DFT results

Formula & System & Method & Remark & Result \\
\hline
amorphous SiO$_{2}$ with 4.1 OH per 100 Å² of surface & GaCl3 adsorbed, 1.45 nm² supercell, gas pressure 10 Pa & transition-state theory on HSE06-D3(BJ)//r2SCAN+rVV10 & not checked against measurements; one patch of a glass that a learned potential made; the slab has a lower form & log10 of the equilibrium fractional coverage of the molecular (non-dissociated) precursor state at 250 °C, ignoring its reactions -0.6 \\
3-atom Mo cluster on Ru(0001), with a full layer of H in fcc hollows & best structure found, including reacted configurations & PBEsol & the same calculation in r2SCAN+rVV10 missed its lab check; it reacts with the surface, and a lower structure may well be missing & energy released per atom when isolated adatoms aggregate into the cluster (positive if exothermic) 1.50 eV; E$_{f}$/atom, referenced to the bulk metal 1.08 eV; E$_{b}$ = (E$_{slab}$ + n E$_{atom}$ − E$_{cluster}$/slab)/n 6.04 eV \\